Compound; Space group; System; Functional; Energy relative to the unstrained cell [meV/atom]; Mean in-plane stress, positive in tension [GPa]
ditantalum silicide (Ta2Si); I4/mcm; ε_biax = +1% in the (100) plane; MACE-MPA-0 (machine-learned potential); 3.474; 3.419